Simulation summary

compound; space group; case; functional; electron work function [eV]
(001)-oriented CdHg₂Se₃ surface; No. 9; top layer Hg₂Cd, then 3 Se; r²SCAN+rVV10; 4.41
(101̄1)-oriented CSnZr₂ MAX phase surface; No. 194; top layer Sn, then Zr and C; DFT-r2SCAN; 3.85
Sc3Ni2Zn3; P-62m; (11-20) surface, ending in 2 Zn over 2 Ni; DFT-r2SCAN; 4.07
(110)-oriented Bi₃O₅ surface; No. 12; top layer O, then Bi; DFT-r2SCAN; 5.30
(001)-oriented CuGa₄NiSc₂ surface; No. 38; top layer Sc, then 2 Ga and Cu; DFT-r2SCAN; 3.59
(010)-oriented AsCoS surface; No. 31; top layer S, then Co; DFT-r2SCAN; 5.17
RhB; P63/mmc; (10-10) surface, ending in Rh over 2 B; DFT-r2SCAN; 4.37
(001)-oriented CuLa₂RhZn₄ surface; No. 38; top layer half a plane of La, then 2 Zn and Cu; DFT-r2SCAN; 3.13